Simulation summary

* fluorinated (0001)-oriented alpha-phase Al2O3, fluorine areal density 15.3×10¹⁴ cm⁻², ligand transfer F* + Zn(CH3)2 → CH3* + ZnF(CH3), which hands CH3 to a top Al atom (originally bonded to 3 O and 3 F), 1.37 nm² supercell: r²SCAN+rVV10 (remark: a surface atom is also pulled from its site; the product has a lower form) length of the new C-Al bond in the product 1.91 Å
* 6-coordinate surface site on α-AlF3(01-12), ligand transfer F* + Si(CH3)4 → CH3* + SiF(CH3)3, which hands CH3 to a top Al atom (originally bonded to 6 F), 1.92 nm² supercell: r²SCAN+rVV10 (remark: the product has a lower form) length of the new C-Al bond in the product 2.58 Å